Simulation summary

compound; space group; theory; volume-normalised absorption cross-section of a small spherical particle in water over 400–700 nm [μm²/μm³]; volume-normalised absorption cross-section of a small spherical particle in water over 700–1350 nm [μm²/μm³]
La8Ge3SbTe4; R-3m; r2SCAN+rVV10; 12; 5.7